Computed values

an O vacancy in amorphous Ga-Zn oxide (Ga:Zn = 1:2) (156-atom sample no. 2) was studied in HSE06 hybrid DFT (remark: a learned potential made the glass; not checked against measurements; corrected for the glass's own relaxation), where its long-range E_m from the lowest-energy site in the +2 charge state equals 1.80 eV.

Within HSE06 (relaxed in HSE06), interstitial H in amorphous In-Ga oxide (In:Ga = 1:1) (180-atom sample no. 3) (remark: a learned potential made the glass; the activation energy is too high, to judge by measurements) is found to have a long-range E_m from the lowest-energy site in the +1 charge state of 1.51 eV.